First-principles data

1. 1T-titanium ditelluride, freestanding sheet, thickness 1 layer: rev-vdW-DF2 formation energy -0.61 eV atom⁻¹
2. MgGa2GeO6 (C2/c): HSEsol calculated electronic band gap 4.02 eV
3. CdZn4S5 (100) surface (Imm2), 7.7-Å-thick slab: hybrid DFT (HSE06) E_vac − E_CBM 3.41 eV
4. La4RhPd (P4/mcc): N12 electronic DOS in a window of about ±0.4 eV centered on the Fermi energy 1.323 states/eV per atom
5. Ag4TeSe5 (I4/m), (110) surface, 18.5 Å film: hybrid DFT (HSE06) calculated electronic band gap 0.00 eV
6. WSSe (P-6m2), Mo_W center (next to 6 S), on 1 of 8 sublattice sites: r2SCAN+D3(BJ) substitutional energy -0.26 eV
7. Cs5H4Br (C2/m): r2SCAN+D3(BJ) volume 35.2 Å3/atom
8. Pt4GaSn (101) surface (P4/mmm), 13.7-Å-thick slab: DFT (r2SCAN) surface energy per unit area 1.25 J m⁻²
9. TiPdSi (Pnma): hybrid DFT (HSE06) calculated electronic band gap 0.00 eV
10. AlB2-type ZrB2 (P6/mmm), Au substituting for Zr, 1 in 8: BLYP electronic DOS in a window of about ±0.4 eV centered on the Fermi energy 0.167 states/eV per atom
11. TaMoN (P4/nmm), Zr substituting for Mo, 1 in 8: r2SCAN+SOC substitutional energy 0.74 eV
12. Al2BAs3 (Imm2): hybrid DFT (HSE06) calculated electronic band gap 1.44 eV